First-principles data

compound  method  remark  result
orthorhombic SrGa₂Te₄(010)/trigonal BaMg₂P₂(0001) junction  r²SCAN+rVV10 with HSE06 band edges  -  Ev(film) - Ev(substrate) 0.16 eV; Ec(film) - Ec(substrate) -0.75 eV
R-3c Al2O3(01-12) on R-3 ZnPdF6(01-12)  r²SCAN+rVV10 with HSE06 band edges  -  Ev(film) - Ev(substrate) 0.84 eV; Ec(film) - Ec(substrate) 5.13 eV
6H SiC(10-10)/rhombohedral LaCuO₂(01-12) junction  r²SCAN+rVV10 with HSE06 band edges  -  Ev(film) - Ev(substrate) 0.07 eV; Ec(film) - Ec(substrate) -0.83 eV
tetragonal Ga₂AsP(100) [zincblende (110)]/cubic ZnS(110) junction  r²SCAN+rVV10 with dielectric-dependent hybrid r²SCAN band edges  not checked against measurements  Ev(film) - Ev(substrate) 1.68 eV; Ec(film) - Ec(substrate) -0.44 eV
cubic RbCaF₃(110)/rhombohedral LaAlO₃(10-14) junction  r²SCAN+rVV10 with HSE06 band edges  -  Ev(film) - Ev(substrate) -3.03 eV; Ec(film) - Ec(substrate) 0.45 eV
orthorhombic Sn₂S₃(101)/cubic SiGe(110) junction  r²SCAN+rVV10 with HSE06 band edges  -  Ev(film) - Ev(substrate) -0.74 eV; Ec(film) - Ec(substrate) -0.52 eV
cubic ZrO₂(110)/cubic K₂O(110) junction  r²SCAN+rVV10 with HSE06 band edges  -  Ev(film) - Ev(substrate) -1.05 eV; Ec(film) - Ec(substrate) 0.73 eV
orthorhombic PbCl₂(100)/NaCl-type LiH(100) junction  r²SCAN+rVV10 with HSE06 band edges  -  Ev(film) - Ev(substrate) -3.45 eV